First-principles data

Within r2SCAN on HSE06 geometries, the beryllium–silicon complex (Be<sub>Al</sub>–Si<sub>Al</sub>) in wurtzite AlN (space group P6<sub>3</sub>mc, #186) (charge +1, spin 1/2, about Cs symmetry, nucleus: Al with 4 N at 1.87 to 1.89 Å, 1.89 Å from the atom with the most spin) (remark: the isotropic part lacks core polarization) is found to have an isotropic ²⁷Al HFCC of -27.4 MHz and a ²⁷Al dipolar hyperfine coupling b (A<sub>∥</sub> = a<sub>iso</sub> + 2b) of 0.92 MHz.
Within DD-PBE0 on HSE06 geometries, the calcium–germanium complex (Ca<sub>Al</sub>–Ge<sub>Al</sub>) in corundum (Al<sub>2</sub>O<sub>3</sub>) (charge -1, spin 1/2, about C3 symmetry, nucleus: Al with 6 O at 1.85 to 2.00 Å, 3.54 Å from the atom with the most spin, mean of 3 alike) (remark: this charge is never the stable one; the isotropic part lacks core polarization) is found to have an isotropic ²⁷Al HFCC of 3.15 MHz and a ²⁷Al dipolar hyperfine coupling b (A<sub>∥</sub> = a<sub>iso</sub> + 2b) of 0.71 MHz.